Computed values

DFT (PBEsol) gives TiWCu [I4mm, no. 107] a formation energy of 0.21 eV/atom.

BEEF-vdW predicts that ScPtCuIn [F-43m, no. 216] has a formation energy of -0.63 eV/atom.

rVV10 gives WHf2S5Te [P3m1, no. 156] a formation energy of -1.05 eV/atom.

DFT (LDA) gives Zr2TiSiO8 [Imm2, no. 44] (remark: doubtful: it includes the strain energy of another functional's geometry) a formation energy of -3.42 eV/atom.

DFT (PBEsol) gives potassium hexachloroplumbate(IV) (K2PbCl6) [P-3m1, no. 164] a formation energy of -1.31 eV/atom.

PBEsol+D3(BJ) gives Al3InTe4 [Pm-3m, no. 221] a formation energy of -0.20 eV/atom.

DFT (PBEsol) gives CuAu3In8 [Pm-3m] a formation energy of -0.19 eV/atom.

DFT (r2SCAN) predicts that Mg3Zn3SiO8 [C2/m] has a formation energy of -2.39 eV/atom.

DFT (LDA) predicts that InAu2Sb [R-3m, no. 166] (remark: doubtful: it includes the strain energy of another functional's geometry) has a formation energy of -0.10 eV/atom.

DFT (LDA) gives Sc2Bi3Sb3S12 [R3] a formation energy of -0.75 eV/atom.

AM05 gives Ti2Sn [P63/mmc, no. 194] a formation energy of -0.40 eV/atom.

r2SCAN+D4 gives In2Al5Sb7 [I-4m2] (remark: doubtful: it includes the strain energy of another functional's geometry) a formation energy of -0.22 eV/atom.